DFT results

HSE06-D3(BJ)//r2SCAN+rVV10 run on a-SiO2 with a surface OH coverage of 4.1 per nm², reaction O-[C8H11O2Si]* + Ru(EtCp)2 → O-Ru(EtCp)* + [C8H11O2Si]EtCp (Ru(EtCp)2 = bis(ethylcyclopentadienyl)ruthenium) at a full inhibitor layer of trimethoxy(phenyl)silane (bound by SiPh(OMe)3 + H* → SiC8H11O2* + CH4O; 2.1 per nm²), 1.45 nm² supercell (remark: not checked against measurements; a higher saddle may lie on the way; from a constrained structure, not a true saddle; one patch of a glass that a learned potential made; the slab has a lower form) finished: apparent activation energy relative to the separated reactants = 3.42 eV, Ea from the adsorbed state = 4.19 eV